Calculated properties

* amorphous InGaZnO4, O atom (bonded to 1 Ga and 2 Zn; 3.78 Å from the defect) at interstitial H (charge -1; as a hydroxyl; nearest metals Zn at 2.6 Å, Zn at 2.7 Å, In at 2.7 Å, Ga at 3.1 Å and Ga at 3.3 Å): HSE06 on r²SCAN geometries (remark: such values missed their lab check; a learned potential made the glass; metals trap two of the electrons, and in HSE06 such forms are almost never as stable as charge +1; includes a lasting rearrangement of the glass) ¹⁷O quadrupolar coupling constant C_Q 5.10 MHz